Computed values

formula	space group	functional	result
KMnInF₆ (potassium manganese indium fluoride)	P-31c	r²SCAN+U	electron band mass 0.64 mₑ
La₆Cu₆O₁₇ (lanthanum copper oxide)	C2/m	DFT (r2SCAN)	bulk modulus B 126 GPa
Ba₂AgSe₃ (barium silver selenide)	Cmcm	r²SCAN+rVV10	formation energy -1.53 eV/atom
intermetallic TaMo₄	I4/mmm	DFT (r2SCAN)	Fermi-level density of states 0.37 per eV per atom